DFT results

Q: What does HISS give for Li2CdSnTe3Se (space group Cm, No. 8)?
A: The atomic volume is 30.7 Å³ per atom.

Task: estimate the TM result for CaMgC3 (space group Pmn2_1, No. 31).
Answer: atomic volume 14.4 Å³ per atom

Q: What does GGA-PBEsol give for HfMoB4 (space group P6/mmm, No. 191)?
A: The atomic volume is 9.1 Å³ per atom.

Q: What does MACE-MPA-0 (machine-learned potential) give for Ti2MoGe2Si4 (space group C222, No. 21)?
A: The atomic volume is 14.5 Å³ per atom.

Task: estimate the PET-OMAD-S (machine-learned potential) result for ZrFeRhGa (space group F-43m).
Answer: atomic volume 14.3 Å³ per atom

Task: estimate the HSE12s result for Lu2CuAl3 (space group Cm).
Answer: atomic volume 19.6 Å³ per atom

Task: estimate the GGA-PBEsol result for Sn3BiSbSe6 (space group P312, No. 149).
Answer: atomic volume 28.3 Å³ per atom

Q: What does TPSS give for Cd2HgS2Te (space group Imm2, No. 44)?
A: The atomic volume is 29.4 Å³ per atom.

Q: What does DFT-LDA give for As4Se3SBr4 (space group Cm, No. 8)?
A: The atomic volume is 24.3 Å³ per atom.

Q: What does HSE06 hybrid DFT give for BaCrSO (space group P2_1/m, No. 11)?
A: The atomic volume is 20.1 Å³ per atom.

Task: estimate the HSE06 hybrid DFT result for Ca4Sn2TeSe5 (space group C2/m).
Answer: atomic volume 27.9 Å³ per atom

Q: What does SevenNet-0 (machine-learned potential) give for Ba4SbBiO (space group I4mm, No. 107)?
A: The atomic volume is 38.2 Å³ per atom.